First-principles data

BaNiO3 (P63mc) by DFT-r2SCAN (remark: doubtful: it includes the strain energy of another functional's geometry) → formation enthalpy -1.92 eV per atom
ordered Sr$_{2}$InHg$_{3}$Sn$_{1.5}$Ge$_{2.5}$ (Fmm2, orthorhombic) by DFT-HSE06 → formation enthalpy -0.27 eV per atom
Ti$_{3}$Au$_{3}$Zn$_{3}$Al$_{2}$Ga (P-1, triclinic) by PET-OMat-S (machine-learned potential) → formation enthalpy -0.38 eV per atom
hafnium tin sulfide HfSn$_{2}$S$_{6}$, nanosheet by DFT-PBEsol → formation enthalpy -0.77 eV per atom
vanadium tin oxide V$_{2}$SnO$_{6}$ (P-31m, trigonal), ferromagnetic configuration by WC (remark: doubtful: it includes the strain energy of another functional's geometry) → formation enthalpy -2.15 eV per atom
UMn2Sn2 (I4/mmm) by DFT-PBEsol (remark: not the ground state) → formation enthalpy 0.31 eV per atom
hafnium cobalt oxide Hf$_{3}$CoO (Cmcm, orthorhombic) by DFT-HSE06 → formation enthalpy -1.17 eV per atom
manganese aluminum boride Mn$_{3}$AlB$_{4}$ (Pmmm, orthorhombic) by r²SCAN+rVV10 (remark: doubtful) → formation enthalpy -0.34 eV per atom
Hf-V-Pt compound Hf$_{2}$VPt (P4/mmm, tetragonal) by RPA@r²SCAN → formation enthalpy -0.53 eV per atom
BaIr2Sn5 (Immm) by DFT (LDA) (remark: doubtful: it includes the strain energy of another functional's geometry) → formation enthalpy -0.29 eV per atom
Hf-Pd-Ag-Al compound HfPdAgAl (P-43m, cubic) by DFT-r2SCAN → formation enthalpy -0.48 eV per atom
cobalt platinum nickel silicide CoPtNi$_{2}$Si$_{4}$ (Pm, monoclinic) by MS2 (remark: doubtful: it includes the strain energy of another functional's geometry) → formation enthalpy -0.44 eV per atom
mercury bismuth oxide HgBi$_{2}$O$_{4}$ (C2/m, monoclinic) by r²SCAN+rVV10 (remark: doubtful: it relaxed to a cell whose proportions differ from the given one's by over 8%) → formation enthalpy -1.03 eV per atom
Mo-Pt-Pd-Cu compound MoPtPdCu (F-43m, cubic) by DFT-PBEsol → formation enthalpy 0.06 eV per atom
tungsten tin platinum sulfide WSn$_{2}$PtS$_{8}$ (P2/m, monoclinic) by vdW-DF2 (remark: doubtful: it includes the strain energy of another functional's geometry) → formation enthalpy -0.37 eV per atom
ordered In$_{0.5}$Al$_{0.25}$Ga$_{0.25}$P$_{0.5}$As$_{0.5}$ (Ima2, orthorhombic) by DFT-HSE06 → formation enthalpy -0.44 eV per atom
ordered Sn$_{2}$Te$_{2.5}$S$_{0.5}$ (C2/m, monoclinic) by DFT-PBEsol → formation enthalpy -0.19 eV per atom
ZrV$_{2}$SiC$_{4}$ (P3m1, trigonal) by optB88-vdW (remark: doubtful: it includes the strain energy of another functional's geometry) → formation enthalpy -0.09 eV per atom
Ti-Ga compound Ti$_{5}$Ga$_{2}$ (C2/m, monoclinic) by DFT-PBEsol → formation enthalpy -0.35 eV per atom
ruthenium silicide RuSi$_{2}$ (P4/mmm, tetragonal) by RPA@r²SCAN → formation enthalpy -0.35 eV per atom [measured: RuSi2 (phase not stated): formation enthalpy -16 kcal/mol (298 K)]
strontium arsenide (Fdd2, orthorhombic) by DFT-r2SCAN → formation enthalpy -1.25 eV per atom [measured: Sr3As2 (phase not stated): formation enthalpy -147.3 kcal/mol, or -1.278 eV/atom (298 K)]
TaSiNi$_{12}$Ga$_{2}$ (I4/mmm, tetragonal) by DFT-PBEsol → formation enthalpy -0.40 eV per atom
CSe2 (Pa-3) by r²SCAN+D3(BJ) → formation enthalpy 0.66 eV per atom
copper lead tungsten sulfide Cu$_{6}$PbWS$_{8}$ (F-43m, cubic) by PET-OMAD-S (machine-learned potential) → formation enthalpy -0.37 eV per atom